1. Ru(0001) with adsorbed CH₃C(CH)OH: r2SCAN+rVV10//rev-vdW-DF2 (remark: the same calculation in rev-vdW-DF2 missed its lab check) formation energy (against CH4(g), H2O(g) and H2(g)) 2.13 eV
2. amorphous In-Ga-Zn oxide (In:Ga:Zn = 2:1:2), In atom (bonded to 6 O; to 5 O without the defect; 4.00 Å from the defect) at interstitial H (charge -1; as H on metal; nearest metals Zn at 1.6 Å, Ga at 1.8 Å, In at 3.0 Å, Zn at 3.5 Å and In at 3.5 Å): r²SCAN (remark: such values missed their lab check, which had only other elements; a learned potential made the glass; usually not the lowest form at this charge; includes a lasting rearrangement of the glass; the sign means little, as η is near 1) quadrupole coupling C_Q of ¹¹⁵In 240 MHz, field-gradient asymmetry η 0.96
3. wurtzite Al₀.₈₃₃Sc₀.₁₆₇N, 180° domain wall, (101̄0) wall plane, the zigzag inversion boundary IDB*, one random arrangement of 216 sites: r2SCAN+rVV10 (remark: not checked against measurements) wall energy 208 mJ/m², mean barrier for the wall to move one step, held flat 466 mJ/m²
4. (001)-oriented rock-salt MgO/BeO superlattice, 2 and 1 cation planes in turn, stress-free, space group Cmc21, pseudocubic axes a ≤ b: LDA (remark: not checked against measurements; the rock-salt cell is probably only metastable; functionals give different forms of the rock-salt cell; functionals give different space groups) mean polar displacement of Mg along a 0.121 Å, mean polar displacement of Mg along b 0.000 Å, mean polar displacement of Mg along c 0.000 Å, ionic polarization from formal charges 39.1 μC/cm²